{"formula": "MgYZn2In", "sg": "I-4m2", "xc": "HSE", "frequency of the lowest Γ-point optical mode (negative values denote imaginary frequencies) [cm^-1]": 92.73}
{"formula": "LaLuY2O6 (lanthanum lutetium yttrium oxide)", "sg": "Pm, monoclinic", "case": "+0.5% axial strain in the [100] direction", "xc": "PET-OMAD-S (machine-learned potential)", "remark": "doubtful: it relaxed to a cell whose proportions differ from the given one's by over 8%", "strain energy per atom [meV/atom]": 0.063, "σ (uniaxial, tension positive) [GPa]": 0.344}
{"formula": "intermetallic TiZr2Al", "sg": "I4/mmm, tetragonal", "xc": "GGA-PBEsol", "bulk modulus K [GPa]": 108}
{"formula": "Ba3Mg3SbAs2H3", "sg": "R3", "xc": "r2SCAN+D3(BJ)", "mean electronic dielectric constant ε∞": 7.386, "static refractive index n(0) averaged over directions": 2.718, "birefringence (ne − no)": -0.116}